amorphous InGaZnO4 of low density (4.75 g/cm³), O atom (bonded to 3 In at 2.06 to 2.12 Å), defect-free, quenched sample 3 by r²SCAN with semicore states (remark: such values missed their lab check; a learned potential made the glass) → ¹⁷O QCC (C_Q) 4.15 MHz